Simulation summary

Sr<sub>2</sub>TiTaO<sub>6</sub> (space group P4/mmm); SevenNet-0 (machine-learned potential); mean atomic volume 12.9 Å^3/atom
Cs<sub>3</sub>Bi (caesium bismuthide) (space group P6<sub>3</sub>/mmc); PBE; mean atomic volume 54.4 Å^3/atom
PtNi<sub>3</sub> (space group C2/m); PET-OMat-S (machine-learned potential); mean atomic volume 12.1 Å^3/atom
Ti<sub>2</sub>CH (space group R-3m); PBEsol; mean atomic volume 9.7 Å^3/atom
PtPdAu<sub>2</sub> (space group P2/m); MACE-MPA-0 (machine-learned potential); mean atomic volume 16.6 Å^3/atom
In3GaP4 (space group P-43m); LDA; mean atomic volume 23.4 Å^3/atom
NbPtSe<sub>4</sub> (space group P2/m), at 8 GPa; optB88-vdW; mean atomic volume 20.4 Å^3/atom
BaCd2Sb2 (space group P-3m1); PET-OMat-S (machine-learned potential); mean atomic volume 33.7 Å^3/atom